DFT results

* Gd3FeAlS7 (P63): r2SCAN and HSE06 optical permittivity ε_opt 6.42, ionic dielectric constant 9.71, refr. index 2.53, birefringence Δn 0.018, sub-bandgap reflectance 0.189, electronic polarizability 38.6 Å³ per formula unit
* defect chalcopyrite CdAl2Se4 (I-4): r2SCAN and r2SCAN+rVV10 optical permittivity ε_opt 5.61, ionic dielectric constant 2.79, refr. index 2.37, birefringence Δn 0.022, sub-bandgap reflectance 0.165, electronic polarizability 25.8 Å³ per formula unit
* Na3OsH7 (P42/mnm): r2SCAN optical permittivity ε_opt 3.15, ionic dielectric constant 5.47, refr. index 1.78, birefringence Δn 0.009, sub-bandgap reflectance 0.078, electronic polarizability 11.8 Å³ per formula unit
* Cu3 O12 Sr1 Zr4 (Im-3): r2SCAN and HSE06 optical permittivity ε_opt 4.60, ionic dielectric constant 20.7, refr. index 2.15, birefringence Δn 0.000, sub-bandgap reflectance 0.133, electronic polarizability 30.9 Å³ per formula unit
* Ag2 Ba2 F2 S1 Se1 (P4mm): r2SCAN optical permittivity ε_opt 4.88, ionic dielectric constant 10.0, refr. index 2.21, birefringence Δn 0.252, sub-bandgap reflectance 0.142, electronic polarizability 23.5 Å³ per formula unit
* Cd1 Hg1 O2 (C2/m): r2SCAN optical permittivity ε_opt 5.13, ionic dielectric constant 3.52, refr. index 2.27, birefringence Δn 0.362, sub-bandgap reflectance 0.150, electronic polarizability 8.97 Å³ per formula unit
* ZnSc2S4 thiospinel: r2SCAN optical permittivity ε_opt 6.79, ionic dielectric constant 8.59, refr. index 2.61, birefringence Δn 0.000, sub-bandgap reflectance 0.198, electronic polarizability 22.7 Å³ per formula unit
* Cs1 F6 Na1 Ti1 (Pbcm): r2SCAN optical permittivity ε_opt 2.18, ionic dielectric constant 5.72, refr. index 1.48, birefringence Δn 0.009, sub-bandgap reflectance 0.037, electronic polarizability 10.1 Å³ per formula unit
* C2 O6 V1 (P2_1/c): HSE06 optical permittivity ε_opt 3.93, refr. index 1.98, birefringence Δn 0.390, sub-bandgap reflectance 0.109, electronic polarizability 11.6 Å³ per formula unit
* B2 Ba1 O7 Sc2 (R32): r2SCAN optical permittivity ε_opt 2.64, ionic dielectric constant 3.76, refr. index 1.62, birefringence Δn 0.007, sub-bandgap reflectance 0.057, electronic polarizability 17.9 Å³ per formula unit
* N3 P1 Ti1 (C2/c): r2SCAN (remark: has imaginary modes) optical permittivity ε_opt 9.57, refr. index 3.09, birefringence Δn 0.359, sub-bandgap reflectance 0.262, electronic polarizability 8.69 Å³ per formula unit, highest polar longitudinal optical phonon frequency 1075 cm^-1
* O4 V1 Zn2 (C2/m): HSE06 optical permittivity ε_opt 5.05, refr. index 2.25, birefringence Δn 0.250, sub-bandgap reflectance 0.148, electronic polarizability 10.0 Å³ per formula unit
* As1 O4 Sm1 (I4_1/amd): r2SCAN optical permittivity ε_opt 3.36, ionic dielectric constant 5.73, refr. index 1.83, birefringence Δn 0.112, sub-bandgap reflectance 0.086, electronic polarizability 8.70 Å³ per formula unit
* ramsdellite TiO2 (Pnma): HSE06 optical permittivity ε_opt 5.13, refr. index 2.26, birefringence Δn 0.369, sub-bandgap reflectance 0.150, electronic polarizability 4.70 Å³ per formula unit; vs experiment: TiO2 (anatase, I41/amd): refractive index 2.52 (powder, pigment); TiO2 (phase not stated): size of the birefringence 0.287 (single crystal); TiO2 (rutile, P42/mnm): electronic permittivity 7.37 (weighted mean over directions)
* CdI2-type NiO2: HSE06 optical permittivity ε_opt 8.97, refr. index 3.00, birefringence Δn 1.569, sub-bandgap reflectance 0.249, electronic polarizability 5.01 Å³ per formula unit
* ordered spinel Li2NiGe3O8: HSE06 optical permittivity ε_opt 3.33, refr. index 1.82, birefringence Δn 0.000, sub-bandgap reflectance 0.085, electronic polarizability 14.3 Å³ per formula unit
* BeAs2 (C2/c): r2SCAN optical permittivity ε_opt 11.6, ionic dielectric constant 0.25, refr. index 3.40, birefringence Δn 0.069, sub-bandgap reflectance 0.297, electronic polarizability 10.5 Å³ per formula unit
* Ge1 Te1 (Pmmn): HSE06 optical permittivity ε_opt 47.4, refr. index 6.88, birefringence Δn 1.899, sub-bandgap reflectance 0.557, electronic polarizability 12.0 Å³ per formula unit; vs experiment: Ge1 Te1 (R3m): electronic permittivity 36 (295 K); Ge1 Te1 (distorted rock-salt, R3m): refractive index 6 (electronic part, low-frequency (long-wavelength) limit)
* O3 W1 (P-42_1m): r2SCAN (remark: has imaginary modes) optical permittivity ε_opt 5.17, refr. index 2.27, birefringence Δn 0.195, sub-bandgap reflectance 0.151, electronic polarizability 7.74 Å³ per formula unit, highest polar longitudinal optical phonon frequency 1060 cm^-1; vs experiment: O3 W1 (P21/c): electronic permittivity 5 (300 K), refractive index 2.5 (single crystal, 298 K, mean of principal indices, modified Chaulnes method), size of the birefringence 0.42 (single crystal, 298 K, maximum birefringence, modified Chaulnes method)
* Ba5 O6 Sr1 (C2/m): r2SCAN optical permittivity ε_opt 3.84, ionic dielectric constant 44.1, refr. index 1.96, birefringence Δn 0.000, sub-bandgap reflectance 0.105, electronic polarizability 28.7 Å³ per formula unit
* Al22 Mg7 O40 (Cm): HSE06 optical permittivity ε_opt 2.91, refr. index 1.71, birefringence Δn 0.007, sub-bandgap reflectance 0.068, electronic polarizability 60.0 Å³ per formula unit
* B2 N4 Sr3 (Pm-3m): r2SCAN optical permittivity ε_opt 3.88, ionic dielectric constant 10.6, refr. index 1.97, birefringence Δn 0.000, sub-bandgap reflectance 0.107, electronic polarizability 17.3 Å³ per formula unit
* Cu1 Se7 Si1 Y3 (P6_3): r2SCAN optical permittivity ε_opt 7.97, ionic dielectric constant 8.46, refr. index 2.82, birefringence Δn 0.064, sub-bandgap reflectance 0.227, electronic polarizability 46.4 Å³ per formula unit
* Y2Zr2O7 (C2/m): r2SCAN optical permittivity ε_opt 3.54, ionic dielectric constant 7.21, refr. index 1.88, birefringence Δn 0.058, sub-bandgap reflectance 0.093, electronic polarizability 19.6 Å³ per formula unit
* Ag1 Ba1 F6 In1 (P312): r2SCAN (remark: has imaginary modes) optical permittivity ε_opt 2.23, refr. index 1.49, birefringence Δn 0.035, sub-bandgap reflectance 0.039, electronic polarizability 11.6 Å³ per formula unit, highest polar longitudinal optical phonon frequency 484 cm^-1
* Mo2 S3 Te1 (P3m1): r2SCAN and r2SCAN+rVV10 optical permittivity ε_opt 13.5, ionic dielectric constant 0.57, refr. index 3.67, birefringence Δn 1.509, sub-bandgap reflectance 0.327, electronic polarizability 22.8 Å³ per formula unit
* Co2 O12 Y5 (P1): r2SCAN+U and HSE06 optical permittivity ε_opt 5.44, ionic dielectric constant 10.6, refr. index 2.33, birefringence Δn 0.515, sub-bandgap reflectance 0.160, electronic polarizability 33.7 Å³ per formula unit
* Ag2 F8 Ga1 Ni1 (P2/m): HSE06 optical permittivity ε_opt 4.27, refr. index 2.07, birefringence Δn 1.244, sub-bandgap reflectance 0.121, electronic polarizability 20.0 Å³ per formula unit
* Y2(CN2)3 (C2/m): HSE06 optical permittivity ε_opt 4.02, refr. index 2.01, birefringence Δn 0.648, sub-bandgap reflectance 0.112, electronic polarizability 16.8 Å³ per formula unit
* Ca1 N2 Sn1 (R-3m): r2SCAN optical permittivity ε_opt 6.68, ionic dielectric constant 14.2, refr. index 2.59, birefringence Δn 0.194, sub-bandgap reflectance 0.195, electronic polarizability 8.16 Å³ per formula unit
* Ca4SbAsO (I4mm): r2SCAN optical permittivity ε_opt 7.23, ionic dielectric constant 11.1, refr. index 2.69, birefringence Δn 0.074, sub-bandgap reflectance 0.210, electronic polarizability 27.4 Å³ per formula unit
* TiVMoO6 (P42nm): HSE06 optical permittivity ε_opt 6.86, refr. index 2.62, birefringence Δn 0.029, sub-bandgap reflectance 0.200, electronic polarizability 15.2 Å³ per formula unit